Simulation summary

* Hg2PCl (P3m1, #156): PBEsol ΔHf -0.13 eV/atom
* Ge3N4 (I-43d, #220): PW91 ΔHf 0.05 eV/atom; vs experiment: Ge3N4 (phase not stated): formation enthalpy = -15.7 kcal/mol, or -0.0973 eV/atom (298 K)